At the DFT-PBEsol level, CdHg5SSe5 (space group P3m1) (remark: without LO-TO splitting) shows a highest optical phonon frequency at Γ of 251 cm⁻¹.
According to HSEsol, Al3N2As (space group I-4m2) (-0.75% biaxial strain in the (001) plane) has a computed E_gap of 0.00 eV.
According to PET-OMat-S (machine-learned potential), Ni2Pt3Ir5 (space group Cm, monoclinic) (Cm order with 48% unlike pairs) has a heat of formation of 0.03 eV/atom.
According to DFT-HSE06, Pt2BaP (space group I41/amd, tetragonal) has an average volume per atom of 26.2 Å³/atom.